First-principles data

- Rb2Zn3GeP4 (C222): HSE06 calculated band gap 0.81 eV
- RbLiCl2 (Cmcm, orthorhombic): DD-r2SCANH with spin-orbit coupling calculated band gap 8.80 eV
- Ag2HgGeTeS3 (Cm): QSGW calculated band gap 1.19 eV
- Ba3In2O5ClF (I4mm, tetragonal): HSE06 calculated band gap 2.82 eV
- CaLaCrMoO6 (Pc, monoclinic): r²SCAN calculated band gap 0.22 eV
- Ti3Ge (P42/n): r²SCAN calculated band gap 0.00 eV
- CuGeAsS (R3m, rhombohedral): r2SCANh calculated band gap 0.30 eV
- Bi3Te2S (P-3m1, trigonal): r²SCAN calculated band gap 0.07 eV
- KCrZrS4 (P2/m, monoclinic): HSE06 calculated band gap 1.87 eV
- CsCuO (I4/mmm, tetragonal): HSE06 calculated band gap 2.48 eV
- AgCuAl2Te4 (I-4): HSE06 calculated band gap 2.08 eV
- LiMg2GaS4 (I-42m): HSE06 calculated band gap 4.41 eV
- HgCd7Zn8Te12Se4 (P1), start: r²SCAN: GW (G0W0 from r2SCAN) calculated band gap 1.91 eV
- Ba24Zr5ReO36 (P-3): HSE06 calculated band gap 2.50 eV
- ZnInGaS4 (I-4, tetragonal): HSE06 calculated band gap 3.09 eV
- CeSi2 (I41/amd): r²SCAN calculated band gap 0.00 eV; vs observed: band gap = 0 eV (ThSi2 type, a metal, no gap)
- Na6Sr18FeRu5O36 (P-3): HSE06 calculated band gap 2.70 eV
- bismuth oxyselenide (I4/mmm, tetragonal): HSE06 calculated band gap 1.14 eV
- iron(II) hydrazinium sulfate (P-1, triclinic): r2SCAN+rVV10 calculated band gap 1.33 eV
- BaBi3Fe3TiO12 (R3, rhombohedral): HSE06 calculated band gap 3.58 eV
- AlSiSe3 (P-31m, trigonal): HSE06 calculated band gap 2.52 eV
- CdGaSbTe (R3m, rhombohedral): HSE06 calculated band gap 0.59 eV
- CuGa3As2Te2 (P-4m2): HSE06 calculated band gap 0.84 eV
- HgInAsSe (R3m, rhombohedral): HSE06 calculated band gap 0.20 eV